{"formula": "BiAl2Sb", "sg": "I-42d", "case": "small electron polaron", "xc": "r2SCAN+rVV10", "remark": "no self-trapped carrier was found", "E_trap [eV]": 0.00}
{"formula": "α-PbO2-type stannic oxide", "case": "carbon-for-oxygen substitution (C_{O})", "xc": "r2SCAN with HSE06 band edges", "remark": "further charges may be stable", "number of singly occupied orbitals in the +4 charge state": 0.00, "number of singly occupied orbitals in the +2 charge state": 0.00, "number of singly occupied orbitals in the +1 charge state": 1, "number of singly occupied orbitals in the 0 charge state": 0.00, "number of singly occupied orbitals in the -1 charge state": 1}
{"formula": "Co5Ti3B2(110) slab", "sg": "P4/mbm", "case": "terminated by a half-occupied layer of Ti, with TiCo2 beneath", "xc": "DFT (r2SCAN)", "directionally averaged tensile surface stress [N/m]": 2.9}
{"formula": "T2-Al2MgC2", "case": "native aluminum interstitial (Al_{i})", "xc": "r2SCAN with HSE06 band edges", "remark": "further charges may be stable", "number of singly occupied orbitals in the +3 charge state": 0.00, "number of singly occupied orbitals in the +2 charge state": 1, "number of singly occupied orbitals in the +1 charge state": 0.00}
{"formula": "LiNO3·3H2O(001) slab", "sg": "Cmcm", "case": "terminated by a half-occupied layer of Li, with O beneath", "xc": "r2SCAN+rVV10", "surface energy σ [J/m²]": 0.37}
{"formula": "CaGaO4B", "sg": "Ccc2", "case": "silicon-for-gallium substitution (Si_{Ga})", "xc": "DD-RSH-CAM", "(+1/-1) level relative to the valence band maximum [eV]": 7.39, "(+1/-1) level's depth below the conduction band minimum [eV]": 0.96}
{"formula": "WBe22", "sg": "Fd-3m", "case": "(100) surface, ending in Be over 4 Be", "xc": "DFT (r2SCAN)", "WF [eV]": 4.88}
{"formula": "In4CdSb4S", "sg": "R3m", "xc": "r2SCAN+rVV10", "heat of formation [eV/atom]": -0.28}
{"formula": "A15 IrNb3(100) slab", "case": "Nb-terminated, with Nb2Ir beneath and, on the other side, Nb2Ir-terminated, with Nb beneath", "xc": "DFT (r2SCAN)", "average surface energy [J/m²]": 2.76, "average of the principal surface stresses (mean of both faces, tension positive) [N/m]": 3.4}
{"formula": "HfZrCuSb3", "sg": "P-4m2", "case": "disordered solid solution", "xc": "DFT (r2SCAN)", "energy of mixing [meV atom⁻¹]": -0.2, "symmetric Margules parameter W [eV per shared site]": -0.002, "calculated density [g/cm3]": 8.81, "departure of the cell volume from Vegard's law (positive if larger) [%]": 0.0}
{"formula": "Mg3SeS2", "sg": "Immm", "case": "sulfur vacancy (V_{S})", "xc": "r2SCAN with HSE06 band edges", "remark": "further charges may be stable", "(+2/+1) level relative to the valence band maximum [eV]": 1.89, "(+2/+1) level's depth below the conduction band minimum [eV]": 1.33, "(+1/0) level relative to the valence band maximum [eV]": 2.33, "(+1/0) level's depth below the conduction band minimum [eV]": 0.90}
{"formula": "V7TiO12", "sg": "P1", "xc": "r2SCAN+U", "heat of formation [eV/atom]": -2.61}